{"formula": "HBr on pristine freestanding graphene", "case": "intact molecule, surface coverage 0.77 nm^-2", "xc": "r²SCAN+rVV10", "remark": "not checked against measurements", "E_ad (negative values indicate attraction to the surface) [eV]": -0.17}
{"formula": "the gas-phase reaction BCpMe2 → BCpMe + Me", "xc": "PBE0-D3(BJ)", "remark": "not checked against measurements", "BDE at 298 K [kJ mol⁻¹]": 377.7, "reaction entropy at 298 K and 1 bar [J/(mol K)]": 153}
{"formula": "clean copper (111) surface", "case": "ordered monolayer of the thiol C6H5F9S (R-SH → RS* + ½ H2, R = 1H,1H,2H,2H-perfluorohexyl), 1-molecule cell, 3.04 molecules/nm²", "xc": "rev-vdW-DF2", "remark": "without the metal adatoms that real thiolates bind", "number of gauche defects in the tails [per cell]": 0, "avg. no. of bonds to substrate [per molecule]": 3, "mean bonding distance between sulfur in the molecule and copper in the surface [Å]": 2.48}
{"formula": "amorphous indium gallium zinc oxide with an atomic ratio of In:Ga:Zn = 1:3:6", "case": "Zn atom (bonded to 3 O; 2.72 Å from the defect) at an O vacancy (charge +2; the missing O was bonded to 4 Zn; nearest metals Zn at 2.2 Å, Zn at 2.3 Å, Zn at 2.5 Å, Zn at 2.6 Å and Zn at 2.7 Å)", "xc": "LAK on r²SCAN geometries", "remark": "such values missed their lab check; a learned potential made the glass", "⁶⁷Zn NQCC (C_Q) [MHz]": 51.3}
{"formula": "amorphous Al2O3 with 7.2 OH per nm²", "case": "reaction O-H* + SnCl4 → O-SnCl3* + HCl, 1.11 nm² cell", "xc": "ωB97M-V//r²SCAN+rVV10", "remark": "not checked against measurements; one patch of a glass that a learned potential made; other bonds change too; the slab has a lower form", "ΔE_r for non-interacting reactants going to non-interacting products [eV]": -0.44}
{"formula": "Cl at the Σ9 (114)[1-10] symmetric tilt boundary in body-centred cubic Mo", "case": "interstitial solute, areal density 2.37 nm⁻²", "xc": "r²SCAN + Landauer transport", "remark": "this method missed its lab check on pure metals' clean boundaries", "increase in resistance-area product over the clean boundary [fΩ m²]": 0.186, "resistance–area product (RA) [fΩ m²]": 1.08, "mean electron reflectivity [%]": 57.0, "Landauer conductance divided by cross-sectional area [×10¹⁵ S/m²]": 0.5290}
{"formula": "bare amorphous HfO2", "case": "reaction Hf(NMe2)4 → Hf(NMe2)3* + NMe2* (Hf(NMe2)4 = tetrakis(dimethylamido)hafnium), 1.19 nm² cell, gas at 10 Pa", "xc": "transition-state theory on r²SCAN+rVV10", "remark": "this method missed its lab check on sticking probabilities; one patch of a glass that a learned potential made; other bonds change too", "log k_b (base 10, backward reaction, s⁻¹) at 250 °C": 2.3, "log10 γ (γ = reaction probability per collision) at 250 °C": 0.0}
{"formula": "amorphous InGaZnO4", "case": "O atom (of a hydroxyl; neighbours Ga at 1.92 Å (which has 5 O), Ga at 2.06 Å (5 O); H at 0.979 Å; 0.98 Å from the defect) at interstitial H (charge -1; as a hydroxyl; nearest metals Ga at 2.4 Å, Ga at 2.6 Å, Zn at 2.9 Å, In at 2.9 Å and Zn at 3.0 Å)", "xc": "r2SCAN", "remark": "such values missed their lab check; a learned potential made the glass; it may ionize in a larger cell; metals trap two of the electrons, and in HSE06 such forms are almost never as stable as charge +1; includes a lasting rearrangement of the glass", "¹⁷O quadrupole coupling constant (C_Q) [MHz]": 7.16, "quadrupole asymmetry parameter η": 0.72}
{"formula": "gaseous Ge(NH2)3⁺", "case": "singlet, cation of: triamidogermanium", "xc": "ωB97X-D3(BJ)", "Hirshfeld charge of the germanium atom [e]": 0.77, "Hirshfeld charge on each NH2 ligand [e]": 0.08}
{"formula": "HfCl4 adsorbed on bare Nb(110)", "case": "coverage 0.81 per nm², intact", "xc": "r²SCAN+rVV10", "remark": "this method missed its lab check; partly dissociated, with a bond stretched by over 18%; at best metastable, as a reacted form is lower in r2SCAN+rVV10", "E_ad (negative values indicate attraction to the surface) [eV]": -3.38}
{"formula": "single ruthenium adatom on the (0001) surface of cobalt with quarter-monolayer sulfur coverage", "xc": "transition-state theory on RPBE", "remark": "not checked against measurements; the added element's arrangement is assumed", "k_hop per path along the easiest direction (T = 25 °C) [s⁻¹]": 2.4, "k_hop per path along the easiest direction (T = 100 °C) [s⁻¹]": 720, "k_hop per path along the easiest direction (T = 250 °C) [s⁻¹]": 470000, "k_hop per path along the easiest direction (T = 400 °C) [s⁻¹]": 1.7e+07}
{"formula": "gaseous MnBr(CO)5", "case": "name: bromopentacarbonylmanganese", "xc": "ωB97M-V without VV10//ωB97X-D3(BJ)", "remark": "not checked against measurements", "orientationally averaged static electronic polarizability [Å3]": 18.2}
{"formula": "surface dissociation step AlHCl* + * → AlH* + Cl* on Al/Co-terminated CoAl(110)", "xc": "optB88-vdW//rev-vdW-DF2", "remark": "the same calculation in rev-vdW-DF2 missed its lab check", "E_TS − E_IS, with the adsorbed reactant as initial state [eV]": 0.96}
{"formula": "TlMo3Te3", "sg": "P63/m", "case": "r2SCAN structure", "xc": "LAK", "remark": "without dispersion, so weakly bound layers or chains may lie too far apart; its Fermi surface is small, so slight doping could change this greatly", "specific Sharvin conductance, (0001) plane [×10¹⁵ S/m²]": 0.0951, "specific Sharvin conductance, (10-10) plane [×10¹⁵ S/m²]": 0.00521, "specific Sharvin conductance, (11-20) plane [×10¹⁵ S/m²]": 0.00531, "specific Sharvin conductance, (10-11) plane [×10¹⁵ S/m²]": 0.0834}
{"formula": "β-Si3N4(0001) functionalized with NH2 at 6.0/nm² and NH at 6.0/nm²", "case": "loss peak (mostly the bend of NH bonded to two Si) in the infrared difference spectrum (after less before, reacting groups only, field normal to the surface, 20 cm-1 line width) of the step N-H* + Hf(NMe2)4 → N-Hf(NMe2)3* + HNMe2, 1.5 nm² supercell", "xc": "r²SCAN+rVV10", "remark": "such values missed their lab check in r2SCAN+rVV10; the product may have lower forms", "vibrational frequency in the harmonic approximation [cm^-1]": 1224}
{"formula": "intermediate of the gas-phase silylation Rh(EtCp)(chd) + SiH4 → Rh(SiH3)(chd) + EtCpH", "case": "singlet, whose only reacting bonds are the old Rh-C and the new Rh-Si; EtCpH: 1-ethylcyclopentadiene, chd: 1,3-cyclohexadiene", "xc": "ωB97X-D3(BJ)", "d(H–C) for the bond formed by the reaction [Å]": 2.90, "H-C MBO (bond formed on reaction)": 0.00}
{"formula": "amorphous SiO2 with 4.1 OH per nm²", "case": "band of the O-H stretch of hydrogen-bonded OH bonded to Si (the 2nd highest in wavenumber of 3 such; one mode per cell) at the reacting site before the step O-H* + O-Hf(C5H5)(NMe2)2* → (O)2Hf(C5H5)(NMe2)* + HNMe2 (earlier: HfCp(NMe2)3 binds at O-H and loses NMe2 as HNMe2), 1.5 nm² cell", "xc": "r²SCAN+rVV10", "remark": "such values missed their lab check in r2SCAN+rVV10; one small patch, and a learned potential made the glass", "vibrational frequency in the harmonic approximation [cm^-1]": 3427, "harmonic freq. (deuterated, H → D) [cm^-1]": 2498}
{"formula": "gas-phase abstraction WH2Cp2 + OH → WHCp2 + H2O", "xc": "ωB97X-D3(BJ)", "Hirshfeld partial charge on the W atom of the first product [e]": 0.20, "newly formed O–H bond distance in product 2 [Å]": 0.96, "Mayer bond order of the new O-H bond in the second product": 1.00, "Hirshfeld charge of the oxygen atom in the second product [e]": -0.33}
{"formula": "the transition state of the gas-phase ligand exchange Cu(dmap)2 + BH3 → CuH(dmap) + BH2OCH(CH2N(CH3)2)(CH3)", "case": "doublet path, step 2 of 2; dmap: 1-dimethylamino-2-propoxide", "xc": "ωB97X-D3(BJ)", "d(B–O) for the bond formed by the reaction [Å]": 1.46, "B-O MBO (bond formed on reaction)": 1.01}
{"formula": "monoclinic (P21/c) Hf0.5Zr0.5O2 with Al on 6.25% of the cation sites, Si on 3.12% of the cation sites and compensating vacancies on 1.56% of the O sites", "case": "stress-free, one quasi-random Zr15Hf14Al2SiO63 cell", "xc": "HSE06", "remark": "not checked against measurements", "one third of the trace of the optical dielectric tensor": 4.25}
{"formula": "cleavage of the Ge–Sn bond by aqueous HF2⁻ in the GeF3-SnH3 cluster model of GeSn", "case": "3 additional explicit water molecules, 1 M etchant, associative mechanism", "xc": "PBE0-D3(BJ)/SMD//B3LYP-D4", "remark": "this method missed its lab check", "ΔG_RC relative to isolated reactants (T = 25 °C) [kJ mol⁻¹]": 33.2, "G_rel of the Ge–F bond-forming, H-transfer transition state TS1 (25 °C, zero at separated reactants) [kJ mol⁻¹]": 32.4, "G(first intermediate, adduct) − G(separated reactants) at 25 °C [kJ mol⁻¹]": 8.3, "Gibbs free energy of TS2 (Ge–F bond formation with H transfer) relative to the separated reactants at 25 °C [kJ mol⁻¹]": 30.7, "relative free energy at 25 °C of the adduct formed as the second intermediate, with the sum of the isolated reactants set to zero [kJ mol⁻¹]": 27.0, "Gibbs free energy of TS3 (Ge-Sn bond cleavage) relative to the separated reactants at 25 °C [kJ mol⁻¹]": 113.5}
{"formula": "bare Ir(111) surface", "case": "Si atom (in SiH; bonded to H, and to 3 Ir of the surface) of reacted SiH2 (split into SiH (on Ir) and H (on Ir)), surface coverage 0.98 nm⁻²", "xc": "RPBE ΔSCF on r²SCAN+rVV10 geometries", "remark": "its lab check passed, but had no case like this; other products may be lower", "Si 2p3/2 binding energy (referenced to the Fermi level, calibrated to one measured line) [eV]": 99.52}
{"formula": "polar Pca2₁ Hf0.5Zr0.5O2 containing Ga on 12.5% of cation sites together with compensating O-site vacancies on 3.12% of O sites", "case": "zero stress, one Hf14Zr14Ga4O62 special quasirandom structure (SQS)", "xc": "LDA", "average clamped static dielectric constant": 25.2, "static dielectric tensor component ε_11 at fixed strain, with 1 along the long axis a": 20.2, "constant-strain static dielectric constant, b-axis component": 25.1, "ε_c at fixed strain (static, polar axis)": 30.3}
{"formula": "amorphous In-Ga oxide (In:Ga = 1:1)", "case": "In atom (with a share of the trapped electrons; neighbours O at 2.14, 2.17, 2.20 and 2.32 Å; nearest metal In at 3.04 Å; 5.16 Å from the defect) at interstitial H (charge -1; as a hydroxyl; nearest metals In at 2.4 Å, Ga at 2.5 Å, In at 2.5 Å, In at 2.7 Å and Ga at 3.0 Å)", "xc": "r²SCAN ΔSCF", "remark": "not checked against measurements; a learned potential made the glass; metals trap two of the electrons, and in HSE06 such forms are almost never as stable as charge +1; includes a lasting rearrangement of the glass; without the cell's charged background, about 0.2 eV higher per unit of positive charge", "XPS chemical shift ΔE_b of the In 3d level relative to its mean in the defect-free film [eV]": -0.59}